DFT results

compound	symmetry	system	method	remark	result
Pt3Cu7	Amm2, orthorhombic	lattice parameters set to Pt3Au7 values	PBEsol	doubtful: a control may not isolate what it is meant to, or may not be quite as described	average nearest-neighbor distance ⟨dNN⟩ 2.565 Å; Cu-site bond length averaged over the 12 nearest neighbours 2.910 Å
Al6Si5	R-3c, rhombohedral	uniaxial strain ∥ [0001]: +2%, transverse dimensions constant	HSE06	-	average nearest-neighbor distance ⟨dNN⟩ 2.473 Å; shortest center-to-vertex distance in the Si coordination polyhedron 2.388 Å; maximum distance from Si to its first-shell neighbors 2.616 Å